Simulation summary

compound & symmetry & case & method & remark & result \\
\hline
GaN & - & complex of oxygen substituting for nitrogen and sulfur substituting for nitrogen, μ_tot(q = +1) = 1 μB, μ_tot(q = 0) = 0 μB & DFT-HSE06 & one charge is never the lowest (negative U); the pair isn't bound at some charges; one vibration describes it poorly; from an extrapolated curve; such barriers missed their lab check, and real ones can be far lower & non-radiative electron-capture barrier by Marcus theory, starting from charge state +1 0.16 eV; hole capture barrier from Marcus theory (initial charge state 0) 0.72 eV \\
monoclinic O2Zr & P21/c & technetium substituting for zirconium, spin magnetic moments of 2 and 1 μB in charge states -3 and -4, respectively, metastable in charge state -4 & DFT-r2SCAN & one charge is never the lowest (negative U); the spin is unsure; one charge would lose its carrier to a band; from an extrapolated curve; such barriers missed their lab check, and real ones can be far lower & non-radiative electron-capture barrier by Marcus theory, starting from charge state -3 0.47 eV \\
α-quartz GeO2 & P3121 & germanium vacancy, μ_tot(q = -3) = 1 μB, μ_tot(q = -4) = 0 μB & DFT-r2SCAN & one charge is never the lowest (negative U); an unsure charge correction; one vibration describes it poorly; from an extrapolated curve; such barriers missed their lab check, and real ones can be far lower & non-radiative electron-capture barrier by Marcus theory, starting from charge state -3 0.04 eV; classical hole-capture energy barrier from the crossing of the configuration-coordinate curves, initial charge -4 1.79 eV; hole capture barrier from Marcus theory (initial charge state -4) 0.54 eV \\
GaP & - & gallium-on-phosphorus antisite defect, μ_tot(q = 0) = 2 μB, μ_tot(q = -1) = 1 μB & DFT-r2SCAN & the spin is unsure; such barriers missed their lab check, and real ones can be far lower & non-radiative electron-capture barrier by Marcus theory, starting from charge state 0 1.19 eV; hole capture barrier from Marcus theory (initial charge state -1) 0.17 eV \\
zinc blende Si0.5Ge0.5 & - & complex of boron substituting for germanium and a germanium vacancy, ordered alloy, total magnetic moment 0 μB for q = -1 and 1 μB for q = -2, metastable configuration for q = -1 & HISS & the same atoms are lower as another defect; the spin is unsure; the pair isn't bound at some charges; such barriers missed their lab check, and real ones can be far lower & hole capture barrier from Marcus theory (initial charge state -2) 0.43 eV \\
baddeleyite-type HfO2 & - & complex of scandium substituting for hafnium and an interstitial copper atom, μ_tot(q = +1) = 1 μB, μ_tot(q = 0) = 0 μB & DFT-r2SCAN & the host also self-traps holes; such barriers missed their lab check, and real ones can be far lower & hole capture barrier from Marcus theory (initial charge state 0) 0.09 eV \\
anatase O2Ti & I41/amd & copper substituting for titanium, μ_tot(q = -1) = 2 μB, μ_tot(q = -2) = 1 μB & DFT-r2SCAN & the carrier changes its orbital on the way; such barriers missed their lab check, and real ones can be far lower & non-radiative electron-capture barrier by Marcus theory, starting from charge state -1 0.02 eV \\
beta-Si3N4 & P63/m & O on N's site next to interstitial H, on the N site with 3 Si neighbours at a mean 1.73 Å, net spin 0 μB at charge +2 and 1 μB at charge +1 & DD-r2SCAN & one charge is never the lowest (negative U); the pair isn't bound at some charges; the carrier changes its orbital on the way; other motions may carry the capture; such barriers missed their lab check, and real ones can be far lower & non-radiative electron-capture barrier by Marcus theory, starting from charge state +2 0.03 eV \\
α-quartz O2Si & P3221 & complex of zirconium substituting for silicon and an interstitial lithium atom, μ_tot(q = +1) = 0 μB, μ_tot(q = 0) = 1 μB & DD-r2SCAN & such barriers missed their lab check, and real ones can be far lower & non-radiative electron-capture barrier by Marcus theory, starting from charge state +1 0.41 eV \\
Si & - & interstitial platinum atom, μ_tot(q = +1) = 1 μB, μ_tot(q = 0) = 0 μB & HISS & from an extrapolated curve; such barriers missed their lab check, and real ones can be far lower & non-radiative electron-capture barrier by Marcus theory, starting from charge state +1 1.92 eV; classical hole-capture energy barrier from the crossing of the configuration-coordinate curves, initial charge 0 0.00 eV; hole capture barrier from Marcus theory (initial charge state 0) 0.00 eV \\
θ-Al2O3 & C2/m & N on O's site, on the O site with 4 Al neighbours at a mean 1.93 Å, net spin 1 μB at charge 0 and 0 μB at charge -1, in a metastable form at charge 0 & DFT-r2SCAN & from an extrapolated curve; such barriers missed their lab check, and real ones can be far lower & non-radiative electron-capture barrier by Marcus theory, starting from charge state 0 1.59 eV; classical hole-capture energy barrier from the crossing of the configuration-coordinate curves, initial charge -1 0.00 eV; hole capture barrier from Marcus theory (initial charge state -1) 0.01 eV \\
sinoite (N2OSi2) & - & antimony substituting for silicon, μ_tot(q = +1) = 0 μB, μ_tot(q = 0) = 1 μB & HISS & other motions may carry the capture; such barriers missed their lab check, and real ones can be far lower & non-radiative electron-capture barrier by Marcus theory, starting from charge state +1 0.35 eV \\
cuprite (Cu2O) & - & nitrogen substituting for oxygen, μ_tot(q = 0) = 1 μB, μ_tot(q = -1) = 0 μB & DD-r2SCAN & such barriers missed their lab check, and real ones can be far lower & hole capture barrier from Marcus theory (initial charge state -1) 1.46 eV \\
hexagonal La2O3 & P-3m1 & N on O's site, net spin 0 μB at charge +1 and 1 μB at charge 0, in a metastable form at charge 0 & DD-r2SCAN & one charge is never the lowest (negative U); such barriers missed their lab check, and real ones can be far lower & non-radiative electron-capture barrier by Marcus theory, starting from charge state +1 0.00 eV \\
ordered Hf0.5Zr0.5O2 & Pc & nitrogen substituting for oxygen, O position, neighbour shell 1 Hf + 2 Zr averaging 2.11 Å, spin moment 0 μB at q = +3, 1 μB at q = +2, metastable at q = +2 & HISS & it has rearranged away from the named sites; a lower electronic state was found; the carrier changes its orbital on the way; one vibration describes it poorly; such barriers missed their lab check, and real ones can be far lower & non-radiative electron-capture barrier by Marcus theory, starting from charge state +3 0.07 eV \\
AsGa & - & complex of tellurium substituting for arsenic and a gallium vacancy, μ_tot(q = 0) = 2 μB, μ_tot(q = -1) = 1 μB & DFT-r2SCAN & the carrier changes its orbital on the way; depends on the cell's size; such barriers missed their lab check, and real ones can be far lower & non-radiative electron-capture barrier by Marcus theory, starting from charge state 0 1.34 eV; hole capture barrier from Marcus theory (initial charge state -1) 0.04 eV \\